Relaxed structures from a DFT study of AlH(CH3)2 adsorbed on Al-terminated γ-TiAl(110) precovered with 7.3 Br per nm²

They can include metastable forms and reference structures, such as a clean host or a free molecule. Learned potentials proposed many of the starting structures, and made any amorphous part.

A slab (Al49Br10C2H7Ti36), relaxed in rev-vdW-DF2 with the first 48 atoms held:
104
Lattice="12.1905 0 0 -4.0635 11.2331 0 0 0 27.5" pbc="T T F"
Al 0 1.404 6
Al 4.064 1.404 6
Al 8.127 1.404 6
Al 0 4.212 6
Al 4.064 4.212 6
Al 8.127 4.212 6
Al 0 7.021 6
Al 4.064 7.021 6
Al 8.127 7.021 6
Al 0 9.829 6
Al 4.064 9.829 6
Al 8.127 9.829 6
Ti 2.032 0 7.404
Ti 6.095 0 7.404
Ti 10.159 0 7.404
Ti 2.032 2.808 7.404
Ti 6.095 2.808 7.404
Ti 10.159 2.808 7.404
Ti -2.032 5.617 7.404
Ti 2.032 5.617 7.404
Ti 6.095 5.617 7.404
Ti -2.032 8.425 7.404
Ti 2.032 8.425 7.404
Ti 6.095 8.425 7.404
Al 0 1.404 8.808
Al 4.064 1.404 8.808
Al 8.127 1.404 8.808
Al 0 4.212 8.808
Al 4.064 4.212 8.808
Al 8.127 4.212 8.808
Al 0 7.021 8.808
Al 4.064 7.021 8.808
Al 8.127 7.021 8.808
Al 0 9.829 8.808
Al 4.064 9.829 8.808
Al 8.127 9.829 8.808
Ti 2.032 0 10.212
Ti 6.095 0 10.212
Ti 10.159 0 10.212
Ti 2.032 2.808 10.212
Ti 6.095 2.808 10.212
Ti 10.159 2.808 10.212
Ti -2.032 5.617 10.212
Ti 2.032 5.617 10.212
Ti 6.095 5.617 10.212
Ti -2.032 8.425 10.212
Ti 2.032 8.425 10.212
Ti 6.095 8.425 10.212
Al 8.139 1.409 11.577
Al 4.052 4.167 11.636
Al 8.128 4.238 11.563
Al 0.018 7.023 11.626
Al 4.059 6.992 11.579
Al 8.099 7.086 11.584
Al 4.067 9.828 11.587
Al 0.004 1.424 11.729
Al 4.076 1.354 11.689
Al 0.006 4.197 11.714
Al 0.018 9.817 11.702
Al 8.094 9.87 11.704
Ti 6.184 2.792 12.92
Ti 6.043 5.627 12.91
Ti 10.085 5.738 12.892
Ti 2.095 5.599 13.004
Ti 2.124 8.344 13.01
Ti 5.999 8.435 12.983
Ti 2.161 11.2 13.046
Ti 10.059 0.085 13.073
Ti 2.124 2.734 13.105
Ti 10.045 2.86 13.084
Ti -2.06 8.45 13.086
Ti -2.049 11.196 13.061
Al 7.884 7.057 14.336
Al 8.065 4.272 14.366
Al 0.053 7.062 14.359
Al 8.038 1.444 14.511
Al 4.208 6.991 14.478
Al 4.085 9.795 14.506
Al 7.458 9.863 14.649
Al 4.753 4.195 14.697
Al 4.928 1.377 14.826
Al -1.042 4.298 14.933
Al 1.1 9.769 15.011
Br 2.118 4.354 15.228
Br 2.428 1.198 15.261
Al 10.797 1.468 15.325
Br -2.435 9.323 15.527
H 3.986 9.82 16.229
Br 7.925 5.69 16.501
Br -0.497 5.894 16.709
H 6.946 8.597 16.742
Br 8.49 1.514 16.92
Br 5.004 2.936 16.881
Br 3.968 6.871 17.039
Br -0.188 1.778 17.329
Br 0.642 9.791 17.285
H 7.01 10.238 17.504
C 6.596 9.219 17.588
Al 4.632 9.201 17.689
H 7.047 8.771 18.49
H 3.199 10.705 19.206
C 3.633 9.698 19.295
H 2.813 8.999 19.511
H 4.317 9.702 20.159

A slab (Al49Br10C2H7Ti36), relaxed in rev-vdW-DF2 with the first 48 atoms held:
104
Lattice="12.1905 0 0 -4.0635 11.2331 0 0 0 27.5" pbc="T T F"
Al 0 1.404 6
Al 4.064 1.404 6
Al 8.127 1.404 6
Al 0 4.212 6
Al 4.064 4.212 6
Al 8.127 4.212 6
Al 0 7.021 6
Al 4.064 7.021 6
Al 8.127 7.021 6
Al 0 9.829 6
Al 4.064 9.829 6
Al 8.127 9.829 6
Ti 2.032 0 7.404
Ti 6.095 0 7.404
Ti 10.159 0 7.404
Ti 2.032 2.808 7.404
Ti 6.095 2.808 7.404
Ti 10.159 2.808 7.404
Ti -2.032 5.617 7.404
Ti 2.032 5.617 7.404
Ti 6.095 5.617 7.404
Ti -2.032 8.425 7.404
Ti 2.032 8.425 7.404
Ti 6.095 8.425 7.404
Al 0 1.404 8.808
Al 4.064 1.404 8.808
Al 8.127 1.404 8.808
Al 0 4.212 8.808
Al 4.064 4.212 8.808
Al 8.127 4.212 8.808
Al 0 7.021 8.808
Al 4.064 7.021 8.808
Al 8.127 7.021 8.808
Al 0 9.829 8.808
Al 4.064 9.829 8.808
Al 8.127 9.829 8.808
Ti 2.032 0 10.212
Ti 6.095 0 10.212
Ti 10.159 0 10.212
Ti 2.032 2.808 10.212
Ti 6.095 2.808 10.212
Ti 10.159 2.808 10.212
Ti -2.032 5.617 10.212
Ti 2.032 5.617 10.212
Ti 6.095 5.617 10.212
Ti -2.032 8.425 10.212
Ti 2.032 8.425 10.212
Ti 6.095 8.425 10.212
Al 8.111 1.416 11.593
Al 8.102 4.223 11.614
Al -0.019 7.005 11.601
Al 4.09 6.983 11.597
Al 8.115 7.034 11.593
Al 4.066 9.814 11.588
Al 0.021 1.436 11.698
Al 4.061 1.411 11.682
Al 0.002 4.203 11.68
Al 4.098 4.224 11.692
Al -0.018 9.84 11.665
Al 8.145 9.874 11.656
Ti 10.071 5.645 12.941
Ti 10.129 0.049 12.976
Ti 2.026 5.619 12.976
Ti 2.027 8.369 12.953
Ti 6.119 8.421 12.982
Ti -2.037 8.451 13.01
Ti 2.029 11.199 12.985
Ti 2.046 0.054 13.082
Ti 6.114 2.795 13.06
Ti 10.109 2.818 13.073
Ti 2.094 2.861 13.054
Ti 6.167 5.668 13.215
Al 4.02 7.111 14.235
Al 0.021 7.067 14.336
Al 4.067 9.798 14.341
Al 8.09 1.371 14.39
Al 8.098 4.137 14.413
Al 8.188 7.105 14.378
Al 7.759 9.894 14.424
H 6.961 5.63 14.883
Al 5.067 1.327 15.022
Al 11.223 1.364 15.092
Al 4.97 4.124 15.063
Al 1.135 9.687 15.056
Br 1.703 1.54 15.191
Al 10.684 4.109 15.299
Br 2.439 4.58 15.322
Br -2.04 9.633 15.333
Al 5.738 6.475 16.119
Br 3.987 11.195 16.519
Br -0.471 5.879 16.608
Br 8.738 3.86 16.904
H 3.349 7.359 16.977
Br 7.865 7.386 16.957
C 5.418 4.608 17.119
H 5.83 3.587 17.179
C 4.42 7.499 17.192
H 4.627 8.578 17.176
Br 4.47 1.35 17.293
Br 0.942 9.037 17.282
Br 11.368 1.081 17.428
H 4.461 4.615 17.659
H 6.143 5.151 17.764
H 4.581 7.144 18.228

A slab (Al49Br10C2H7Ti36), relaxed in rev-vdW-DF2 with the first 48 atoms held:
104
Lattice="12.1905 0 0 -4.0635 11.2331 0 0 0 27.5" pbc="T T F"
Al 0 1.404 6
Al 4.064 1.404 6
Al 8.127 1.404 6
Al 0 4.212 6
Al 4.064 4.212 6
Al 8.127 4.212 6
Al 0 7.021 6
Al 4.064 7.021 6
Al 8.127 7.021 6
Al 0 9.829 6
Al 4.064 9.829 6
Al 8.127 9.829 6
Ti 2.032 0 7.404
Ti 6.095 0 7.404
Ti 10.159 0 7.404
Ti 2.032 2.808 7.404
Ti 6.095 2.808 7.404
Ti 10.159 2.808 7.404
Ti -2.032 5.617 7.404
Ti 2.032 5.617 7.404
Ti 6.095 5.617 7.404
Ti -2.032 8.425 7.404
Ti 2.032 8.425 7.404
Ti 6.095 8.425 7.404
Al 0 1.404 8.808
Al 4.064 1.404 8.808
Al 8.127 1.404 8.808
Al 0 4.212 8.808
Al 4.064 4.212 8.808
Al 8.127 4.212 8.808
Al 0 7.021 8.808
Al 4.064 7.021 8.808
Al 8.127 7.021 8.808
Al 0 9.829 8.808
Al 4.064 9.829 8.808
Al 8.127 9.829 8.808
Ti 2.032 0 10.212
Ti 6.095 0 10.212
Ti 10.159 0 10.212
Ti 2.032 2.808 10.212
Ti 6.095 2.808 10.212
Ti 10.159 2.808 10.212
Ti -2.032 5.617 10.212
Ti 2.032 5.617 10.212
Ti 6.095 5.617 10.212
Ti -2.032 8.425 10.212
Ti 2.032 8.425 10.212
Ti 6.095 8.425 10.212
Al 8.14 1.41 11.577
Al 8.128 4.228 11.568
Al 0.019 7.031 11.613
Al 4.06 6.986 11.6
Al 8.1 7.08 11.587
Al 4.062 9.821 11.576
Al 0.013 1.427 11.722
Al 4.053 1.363 11.706
Al 0.013 4.207 11.708
Al 4.052 4.169 11.655
Al 0.003 9.824 11.7
Al 8.113 9.858 11.675
Ti 6.182 2.783 12.936
Ti 6.068 5.613 12.92
Ti 10.096 5.739 12.898
Ti 10.121 0.035 12.988
Ti 2.078 5.607 13.011
Ti -2.055 8.441 13.032
Ti 2.119 8.359 13.014
Ti 6.017 8.444 12.978
Ti 2.105 11.192 13.009
Ti 2.102 2.769 13.144
Ti 10.066 2.866 13.063
Ti -2.077 11.194 13.108
Al 0.041 7.048 14.34
Al 8.124 1.43 14.43
Al 8.094 4.26 14.391
Al 7.864 7.076 14.368
Al 4.104 9.816 14.414
Al 4.379 7.021 14.599
Al 4.83 4.197 14.761
Al 4.929 1.375 14.851
Al -0.93 4.327 14.856
Al 7.215 9.803 14.907
Al 11.168 1.438 14.972
Al 1.1 9.745 15.049
Br 2.366 1.28 15.334
Br 2.277 4.454 15.274
Br -2.358 9.409 15.354
Br 7.974 5.716 16.52
Br 8.099 0.09 16.586
H 7.062 9.683 16.624
Br -0.472 5.696 16.79
Br 5.127 2.857 16.927
Br 4.167 7.09 16.953
Br 0.67 9.635 17.32
Br 11.53 1.517 17.428
Al 7.352 10.308 18.221
H -2.228 10.436 18.228
H -2.793 8.808 18.649
C -3.01 9.883 18.768
H 5.034 9.406 18.903
C 5.778 10.077 19.357
H 5.274 11.029 19.579
H -2.898 10.118 19.84
H 6.092 9.632 20.314

A slab (Al49Br10C2H7Ti36), relaxed in rev-vdW-DF2 with the first 48 atoms held:
104
Lattice="12.1905 0 0 -4.0635 11.2331 0 0 0 27.5" pbc="T T F"
Al 0 1.404 6
Al 4.064 1.404 6
Al 8.127 1.404 6
Al 0 4.212 6
Al 4.064 4.212 6
Al 8.127 4.212 6
Al 0 7.021 6
Al 4.064 7.021 6
Al 8.127 7.021 6
Al 0 9.829 6
Al 4.064 9.829 6
Al 8.127 9.829 6
Ti 2.032 0 7.404
Ti 6.095 0 7.404
Ti 10.159 0 7.404
Ti 2.032 2.808 7.404
Ti 6.095 2.808 7.404
Ti 10.159 2.808 7.404
Ti -2.032 5.617 7.404
Ti 2.032 5.617 7.404
Ti 6.095 5.617 7.404
Ti -2.032 8.425 7.404
Ti 2.032 8.425 7.404
Ti 6.095 8.425 7.404
Al 0 1.404 8.808
Al 4.064 1.404 8.808
Al 8.127 1.404 8.808
Al 0 4.212 8.808
Al 4.064 4.212 8.808
Al 8.127 4.212 8.808
Al 0 7.021 8.808
Al 4.064 7.021 8.808
Al 8.127 7.021 8.808
Al 0 9.829 8.808
Al 4.064 9.829 8.808
Al 8.127 9.829 8.808
Ti 2.032 0 10.212
Ti 6.095 0 10.212
Ti 10.159 0 10.212
Ti 2.032 2.808 10.212
Ti 6.095 2.808 10.212
Ti 10.159 2.808 10.212
Ti -2.032 5.617 10.212
Ti 2.032 5.617 10.212
Ti 6.095 5.617 10.212
Ti -2.032 8.425 10.212
Ti 2.032 8.425 10.212
Ti 6.095 8.425 10.212
Al 4.091 1.438 11.588
Al 8.112 1.395 11.555
Al 4.069 4.202 11.623
Al 8.124 4.254 11.609
Al 4.071 6.994 11.594
Al 0.027 9.784 11.604
Al 4.056 9.795 11.599
Al 8.133 9.844 11.631
Al -0.01 1.402 11.71
Al -0.018 4.199 11.666
Al -0.037 6.987 11.687
Al 8.133 7.052 11.673
Ti 2.223 0.048 12.898
Ti 6.175 0.034 12.919
Ti 10.011 2.739 12.99
Ti 2.1 2.818 13.042
Ti 6.1 2.772 13.014
Ti 6.016 5.642 12.996
Ti 2.113 8.301 12.965
Ti 2.072 5.549 13.073
Ti 6.06 8.447 13.091
Ti 5.918 11.197 13.099
Ti 10.096 5.675 13.237
Ti -2.104 8.506 13.257
Al 8.121 10.203 14.199
Al -0.333 3.949 14.304
Al 8.034 4.188 14.269
Al 0.192 9.841 14.3
Al 3.624 9.795 14.422
Al 8.115 1.419 14.455
Al 0.075 7.174 14.455
Al 7.898 6.945 14.572
Al 4.041 6.975 14.581
Al 4.814 4.234 14.806
H -1.094 5.519 14.779
Al 11.16 1.446 15.04
Br 2.033 1.262 15.085
Al 5.549 1.533 15.419
Br 1.711 4.493 15.483
Br 5.746 9.671 15.574
Br -2.794 9.353 16.028
Al 9.704 5.881 16.086
Br 0.526 10.794 16.622
C 7.789 6.73 16.737
H 7.009 7.509 16.669
Br 7.64 1.333 16.921
Br -0.333 7.09 16.932
H 7.272 5.803 17.035
Br 3.846 7.05 16.967
Br 4.626 3.341 17.083
Br 11.431 1.24 17.339
H 8.995 3.774 17.447
H -1.435 3.984 17.497
C 9.798 4.524 17.493
H 8.393 7.083 17.594
H 9.714 5.047 18.462

A slab (Al49Br10C2H7Ti36), relaxed in rev-vdW-DF2 with the first 48 atoms held:
104
Lattice="12.1905 0 0 -4.0635 11.2331 0 0 0 27.5" pbc="T T F"
Al 0 1.404 6
Al 4.064 1.404 6
Al 8.127 1.404 6
Al 0 4.212 6
Al 4.064 4.212 6
Al 8.127 4.212 6
Al 0 7.021 6
Al 4.064 7.021 6
Al 8.127 7.021 6
Al 0 9.829 6
Al 4.064 9.829 6
Al 8.127 9.829 6
Ti 2.032 0 7.404
Ti 6.095 0 7.404
Ti 10.159 0 7.404
Ti 2.032 2.808 7.404
Ti 6.095 2.808 7.404
Ti 10.159 2.808 7.404
Ti -2.032 5.617 7.404
Ti 2.032 5.617 7.404
Ti 6.095 5.617 7.404
Ti -2.032 8.425 7.404
Ti 2.032 8.425 7.404
Ti 6.095 8.425 7.404
Al 0 1.404 8.808
Al 4.064 1.404 8.808
Al 8.127 1.404 8.808
Al 0 4.212 8.808
Al 4.064 4.212 8.808
Al 8.127 4.212 8.808
Al 0 7.021 8.808
Al 4.064 7.021 8.808
Al 8.127 7.021 8.808
Al 0 9.829 8.808
Al 4.064 9.829 8.808
Al 8.127 9.829 8.808
Ti 2.032 0 10.212
Ti 6.095 0 10.212
Ti 10.159 0 10.212
Ti 2.032 2.808 10.212
Ti 6.095 2.808 10.212
Ti 10.159 2.808 10.212
Ti -2.032 5.617 10.212
Ti 2.032 5.617 10.212
Ti 6.095 5.617 10.212
Ti -2.032 8.425 10.212
Ti 2.032 8.425 10.212
Ti 6.095 8.425 10.212
Al 8.139 1.422 11.573
Al 4.051 4.168 11.646
Al 8.132 4.227 11.574
Al 0.015 7.033 11.622
Al 4.057 6.987 11.592
Al 8.106 7.068 11.581
Al 4.063 9.824 11.572
Al 0.017 1.438 11.705
Al 4.06 1.366 11.694
Al 0.014 4.206 11.708
Al 0.005 9.825 11.703
Al 8.114 9.856 11.665
Ti 6.18 2.79 12.94
Ti 6.05 5.609 12.919
Ti 10.098 5.731 12.899
Ti 10.112 0.061 12.96
Ti 2.083 5.607 13.003
Ti 2.13 8.369 13.01
Ti 6.011 8.422 12.967
Ti 2.113 11.206 13
Ti 2.108 2.766 13.129
Ti 10.07 2.857 13.091
Ti -2.071 8.459 13.066
Ti -2.073 11.211 13.087
Al 7.878 7.061 14.343
Al 8.093 4.254 14.404
Al 0.071 7.089 14.352
Al 4.11 9.816 14.42
Al 8.119 1.43 14.45
Al 7.58 9.84 14.493
Al 4.333 7.018 14.592
Al 4.836 4.2 14.784
Al 4.938 1.378 14.853
Al -0.898 4.3 14.871
Al 11.186 1.407 15.011
Al 1.115 9.76 15.041
Br 2.4 1.245 15.31
Br 2.23 4.427 15.258
Br -2.385 9.323 15.505
Br 7.944 5.76 16.483
Br 8.105 0.028 16.574
Br -0.471 5.944 16.645
Br 5.112 2.87 16.928
Br 4.118 7.055 16.937
Br 11.697 0.713 17.244
Br 0.62 9.7 17.303
H 9.8 3.512 17.466
H 1.177 3.685 17.961
C 9.736 3.327 18.554
H 8.882 2.649 18.714
C 0.957 3.469 19.019
H 9.479 4.294 19.019
Al -0.777 2.558 19.268
H 1.787 2.858 19.408
H 0.992 4.438 19.547
H 11.301 1.429 20.397

A slab (Al48Br10Ti36), relaxed in rev-vdW-DF2 with the first 48 atoms held:
94
Lattice="12.1905 0 0 -4.0635 11.2331 0 0 0 27.5" pbc="T T F"
Al 0 1.404 6
Al 4.064 1.404 6
Al 8.127 1.404 6
Al 0 4.212 6
Al 4.064 4.212 6
Al 8.127 4.212 6
Al 0 7.021 6
Al 4.064 7.021 6
Al 8.127 7.021 6
Al 0 9.829 6
Al 4.064 9.829 6
Al 8.127 9.829 6
Ti 2.032 0 7.404
Ti 6.095 0 7.404
Ti 10.159 0 7.404
Ti 2.032 2.808 7.404
Ti 6.095 2.808 7.404
Ti 10.159 2.808 7.404
Ti -2.032 5.617 7.404
Ti 2.032 5.617 7.404
Ti 6.095 5.617 7.404
Ti -2.032 8.425 7.404
Ti 2.032 8.425 7.404
Ti 6.095 8.425 7.404
Al 0 1.404 8.808
Al 4.064 1.404 8.808
Al 8.127 1.404 8.808
Al 0 4.212 8.808
Al 4.064 4.212 8.808
Al 8.127 4.212 8.808
Al 0 7.021 8.808
Al 4.064 7.021 8.808
Al 8.127 7.021 8.808
Al 0 9.829 8.808
Al 4.064 9.829 8.808
Al 8.127 9.829 8.808
Ti 2.032 0 10.212
Ti 6.095 0 10.212
Ti 10.159 0 10.212
Ti 2.032 2.808 10.212
Ti 6.095 2.808 10.212
Ti 10.159 2.808 10.212
Ti -2.032 5.617 10.212
Ti 2.032 5.617 10.212
Ti 6.095 5.617 10.212
Ti -2.032 8.425 10.212
Ti 2.032 8.425 10.212
Ti 6.095 8.425 10.212
Al 8.136 1.409 11.583
Al 4.054 4.17 11.633
Al 8.128 4.232 11.573
Al 0.01 7.02 11.635
Al 4.061 6.992 11.589
Al 8.106 7.083 11.588
Al 4.065 9.827 11.578
Al 0.008 1.436 11.718
Al 4.077 1.365 11.666
Al 0.004 4.2 11.724
Al 0.007 9.804 11.698
Al 8.111 9.871 11.692
Ti 6.169 2.788 12.929
Ti 6.044 5.618 12.917
Ti 10.074 5.745 12.905
Ti 10.088 0.083 13.05
Ti 2.104 5.584 13.009
Ti 2.112 8.341 12.997
Ti 6.031 8.437 12.977
Ti -2.024 11.222 13.004
Ti 2.118 11.196 13.028
Ti 2.132 2.744 13.105
Ti 10.039 2.85 13.105
Ti -2.095 8.467 13.161
Al 4.076 9.799 14.306
Al 8.058 4.256 14.384
Al 7.862 7.042 14.381
Al 0.064 7.061 14.374
Al 8.022 1.417 14.49
Al 4.304 7.021 14.571
Al 7.607 9.884 14.555
Al 4.757 4.192 14.733
Al 4.891 1.364 14.831
Al -1.091 4.278 14.971
Al 1.127 9.757 15.04
Br 2.184 4.343 15.242
Br 2.369 1.12 15.256
Al 10.762 1.419 15.35
Br -2.507 9.148 15.73
Br 7.922 5.649 16.525
Br -0.466 5.873 16.707
Br 8.484 1.053 16.866
Br 5.028 2.863 16.886
Br 4.108 7.038 16.919
Br -0.25 1.869 17.334
Br 0.761 9.793 17.32
